[r2SCAN with HSE06 band edges] wurtzite BeO (P6_3mc), silicon dopant on an oxygen site (Si_O), growth conditions chosen to minimise the dopant's formation energy, chemical potentials of 0 eV (Si) and -5.95 eV (O) referenced to the elements (remark: an unsure finite-size correction; not checked against measurements): formation energy with Fermi level at valence band top (charge +4) = -8.03 eV, formation energy with Fermi level at valence band top (charge +3) = -3.21 eV